First-principles data

With r²SCAN on rescaled PBEsol geometries, we obtain for (0001) cleavage with B occupying interstitial sites on the fracture plane in cobalt metal (Co) (P6₃/mmc) (4.78 B per nm² or 1 per 4 primitive cells of the plane, neutral cell, cut between atomic planes 1.98 Å apart) (remark: not checked against measurements; a lower form of the guests in the crystal wasn't tried) a segregation energy per B atom from the bulk to the relaxed fracture surface (negative for an embrittler) of 0.00 eV, a relative change in relaxed work of separation with respect to the pure crystal of -0.1 % and a relaxed cleavage energy (sum over both faces) of 4.38 J m⁻².
With r²SCAN+rVV10, we obtain for the band of the O-H stretch of weakly hydrogen-bonded OH bonded to two Al (the highest in wavenumber of 3 such; 2 modes per cell) at the reacting site after the step Ru(dmbd)(CO)3 → Ru(dmbd)(CO)2* + CO (dmbd = 2,3-dimethylbutadiene) on hydroxylated (0001) surface of α-Al₂O₃ at a bridging OH coverage of 15.3 nm⁻² (1.4 nm² cell) (remark: such values missed their lab check in r2SCAN+rVV10; the product may have lower forms) an intensity-weighted ⟨ν̃_harm⟩ of 3861 cm^-1 and an ω_harm (D in place of H) of 2810 cm^-1.
With r²SCAN molecular dynamics, we obtain for the B PKA in boron nitride (BN) (hexagonal BN structure, bonded to 3 N, 192-atom cell at 0 K, at r2SCAN+rVV10's lattice, kicked along [-0.54 -0.46 1 0.4], 43° from pointing at a bonded neighbour, on a line that passes 0.8 Å from the B atom 5.0 Å ahead, one trajectory after a recoil of 32.6 eV) an excess potential energy over the defect-free crystal at t = 2.33 fs of 5.47 eV, an excess potential energy over the defect-free crystal at t = 3.29 fs of 8.21 eV, an excess potential energy over the defect-free crystal at t = 4.83 fs of 9.39 eV, an excess potential energy over the defect-free crystal at t = 7.09 fs of 11.71 eV, an excess potential energy over the defect-free crystal at t = 10.13 fs of 15.64 eV and an excess potential energy over the defect-free crystal at t = 15.65 fs of 19.45 eV.
Calculations on a C atom (in C2H5O; bonded to 2 H, O and C) of reacted Si(OEt)4 (split into C6H15FO3Si (with F from the slab, with no bond to the surface) and C2H5O (on Si)) on F-terminated Si(100)-(2×1) (one F per dimer atom) (coverage 0.85 per nm²) with PBEsol ΔSCF on r²SCAN+rVV10 geometries (remark: its lab check passed, but had no case like this; other products may be lower) yield a C 1s binding energy (referenced to the vacuum level of the adsorbate-free surface, calibrated to one measured line) of 291.69 eV.
Calculations on zinc as a solute on the (111) face of copper (Cu) (Fm3̄m) (unreconstructed, with the B step (close-packed, with a triangular microfacet), on the vicinal (332) surface with terraces 11.7 Å wide, one Zn per 7.6 Å of step, relative to Zn in place of a top-layer Cu atom in the terrace's middle) with DFT (PBEsol) (remark: not checked against measurements; sensitive to the k-mesh) yield a site energy for substitution of a step-edge Cu atom of -0.08 eV, an E_site (solute replacing top-layer Cu at the step foot) of 0.17 eV, a site energy as a step-attached adatom (extra Cu atom referenced to the bulk) of 0.19 eV and a site energy as a terrace adatom (extra Cu atom referenced to the bulk) of 0.71 eV.
Calculations on one Ga atom on free-standing monolayer 1T-HfS2 with two S vacancies, one in each face and as close as they can be with RPBE on r²SCAN+rVV10 geometries (remark: not checked against measurements; may not be converged; assumes that the spin changes freely) yield a barrier to cross the sheet from its most stable binding site of 0.85 eV.
Calculations on interstitial H near the interface of SiO2 on the polar faces of Al0.25Ga0.75N (1.5 Å into the amorphous SiO2 from interface 1, the metal face, (0001), of Al0.25Ga0.75N against SiO2, bonded to 1 O at charge +1, bonded to 1 Ga at charge -1, Fermi level at the VBM of Al0.25Ga0.75N, against H2 molecules) with HISS (remark: one site in one model; not checked against measurements) yield an E_f (q = +1) of -3.01 eV and an E_f (q = -1) of 2.92 eV.
With DFT (r2SCAN), we obtain for a Ga atom (bonded to 4 O; 3.81 Å from the defect) at an O vacancy with one H 2.2 Å away (charge -1; as H on metal; the missing O was bonded to 2 In and 1 Zn; the metals nearest to the vacant site are Zn at 1.7 Å, In at 2.0 Å, In at 2.4 Å, Zn at 2.9 Å and Ga at 3.5 Å) in a-In–Ga–Zn–O with cation ratio In:Ga:Zn = 2:1:2 (remark: not checked against measurements; a learned potential made the glass; metals trap two of the electrons, and in HSE06 such forms are almost never as stable as charge +1; without the cell's charged background, about 0.2 eV higher per unit of positive charge; with the core hole its sign may differ) a Ga 1s BE shift (initial state only) vs. mean Ga BE of the defect-free film of 0.06 eV and an initial-state Ga 1s core-level binding energy shift relative to the same atom in the defect-free structure of 0.15 eV.